MgO, Rh_Mg defect, q = +1, defect density 1×10²⁰ cm⁻³, without phonon-carrier scattering by HSE06 (partly with r2SCAN force constants) + T-matrix and Boltzmann transport (remark: the same calculation in r2SCAN missed its lab check on dopants that give free carriers) => lattice thermal conductivity at 300 K (with only the defect's mass change) 44.9 W/(m K)
hydroxylated α-Al2O3(0001) with a bridging OH density of 15.3 nm⁻², band of the O-H stretch of hydrogen-bonded OH bonded to two Al (2 modes per cell) at the reacting site before the step O-H* + HfI4 → O-HfI3* + HI, slab model with a cell area of 1.4 nm² by rev-vdW-DF2 => mean length of the stretching bonds 0.986 Å
the reaction TiCl4* + AlH3* → AlH3Cl* + TiCl3* on Al-terminated γ-TiAl(110) by harmonic transition-state theory on RPBE//rev-vdW-DF2 => log10 of the forward rate constant in s⁻¹ (200 °C, per site at unit coverages) 7.0, log10 of the forward rate constant in s⁻¹ (300 °C, per site at unit coverages) 7.9, log10 of the forward rate constant in s⁻¹ (400 °C, per site at unit coverages) 8.6
the gas-phase dissociative electron attachment e⁻ + SnCl2(OMe) → SnCl2 + OCH3⁻ by CCSD(T)//ωB97X-D3(BJ) (remark: not checked against measurements) => thermochemical threshold energy at 0 K -0.19 eV
α-B6O by r2SCAN+rVV10//rev-vdW-DF2 (remark: not checked against measurements) => harmonic free energy of formation at 200 °C (from α-boron and O2 gas at 1 bar) -0.680 eV/atom, harmonic free energy of formation at 300 °C (from α-boron and O2 gas at 1 bar) -0.665 eV/atom, harmonic free energy of formation at 400 °C (from α-boron and O2 gas at 1 bar) -0.650 eV/atom
Rh7B3 (P63mc), cell and coordinates from the r²SCAN meta-GGA by r2SCAN + spin-orbit coupling + Boltzmann transport with a constant mean free path (remark: the same calculation in r2SCAN missed its lab check) => apparent carrier density from the size of the mean Hall coefficient at 295 K 6.06 ×10²² cm⁻³, Hall mobility at 295 K per nm of mean free path 0.654 cm²/(V s)
Sr_i in amorphous InGaZnO4, Fermi level at the middle of the band gap by DFT (r2SCAN) (remark: not checked against measurements; a learned potential made the glass) => most stable charge state 2 e
cubic zinc-blende GaN with 4.17% of the cations substituted by Mg and 4.17% by Hf, no applied stress, one SQS realization with cell contents Ga44Mg2Hf2N48 by r2SCAN+rVV10 => volume per cation site 23.03 Å³
CaCu4P2 (P42/mnm), cell and coordinates from the r²SCAN meta-GGA by DFT (r2SCAN) => product ρλ of resistivity and mean free path (constant mean free path, along a) 45.0 ×10⁻¹⁶ Ω m², product ρλ of resistivity and mean free path (constant mean free path, along c) 18.6 ×10⁻¹⁶ Ω m², product ρλ of resistivity and mean free path (constant mean free path, from the conductivity's mean over directions) 30.5 ×10⁻¹⁶ Ω m²
alpha-quartz SiO2 (P3221), P on Si's site next to a vacancy of O, charge -1, atom: Si with 4 O at 1.63 to 1.88 Å and 1 P at 2.33 Å, 1.2 Å from the defect by r2SCAN ΔSCF (remark: such values missed their lab check; the frozen core may make Si's shifts 10 to 20% too large) => core-level Si 2p binding-energy shift (relative to the perfect crystal) -1.82 eV, initial-state part of the Si 2p shift (relative to the perfect crystal) -1.06 eV, final-state (screening) part of the Si 2p shift (relative to the perfect crystal) -0.76 eV
In-Ga-Zn oxide (amorphous, 2:1:1 metal atomic ratio), Zn atom (bonded to 4 O; 3.41 Å from the defect) at an O vacancy holding two H (charge 0; as two H on metals; the missing O was bonded to 1 In, 1 Ga and 1 Zn; nearest metals Zn at 1.5 Å, Ga at 2.0 Å, In at 2.2 Å, Ga at 2.8 Å and Zn at 3.7 Å) by HSE06 on r2SCAN geometries (remark: such values missed their lab check; a learned potential made the glass) => quadrupole coupling C_Q of ⁶⁷Zn -25.3 MHz
amorphous phase of CaMgSi2O6, reaction Si-O + H2O → Si-OH + H-O of one molecule with one Si-O bond, for cleavage of an individual 1.61 Å Si–O bond chosen for a low-lying transition state, target Si bearing 4 O, departing O shared by 1 Si and 3 Ca at 94°, 105° and 136° to that bond by rev-vdW-DF2 on r2SCAN+rVV10 geometries (remark: the same calculation in r2SCAN+rVV10 missed its lab check on reaction energies; a learned potential made the glass; other bonds change too; the search is unsure in glasses with a metal; the attacked bond doesn't fully break) => reaction energy (from the free gas and the empty glass, negative if favourable) 0.03 eV
InN, vanadium replacing indium by hybrid DFT (HSE06) => distance from the V atom to its nearest neighbour, N (charge +2) 1.83 Å, displacement of the V atom from the lattice site (charge +2) 0.01 Å
InGaZnO4 (amorphous), Ga atom (bonded to 5 O; 2.67 Å from the defect) at interstitial H (charge -1; as a hydroxyl; nearest metals Ga at 2.5 Å, Ga at 2.7 Å, In at 2.7 Å, Zn at 2.7 Å and Ga at 2.8 Å) by LAK on r2SCAN geometries (remark: such values missed their lab check; a learned potential made the glass; it may ionize in a larger cell; metals trap two of the electrons, and in HSE06 such forms are almost never as stable as charge +1; includes a lasting rearrangement of the glass) => quadrupole coupling C_Q of ⁷¹Ga 11.9 MHz
tetragonal (P42/nmc) HfO2 co-doped with La on 3.12% and Sc on 3.12% of the cation sites, with compensating vacancies on 1.56% of the O sites, no applied stress, one SQS realization with cell contents Hf30LaScO63 by DFT (LDA) (remark: the same calculation in r2SCAN+rVV10 missed its lab check; the tetragonal cell is distorted, and is tetragonal only on average) => mean static permittivity (at fixed strain) 28.5, lowest principal static permittivity (at fixed strain) 23.1, middle principal static permittivity (at fixed strain) 29.4, highest principal static permittivity (at fixed strain) 33.0
S at the Σ17 (530)[001] symmetric tilt grain boundary in bcc Mo, one solute atom per 0.87 nm² by DFT (r2SCAN) (remark: only its sign was checked against measurements) => Rice-Wang change in the work of separation per solute atom (negative if embrittling) (solute at its most stable site on either fracture surface) -2.32 eV, change in the work of separation per area (solute at its most stable site on either fracture surface) -0.43 J/m²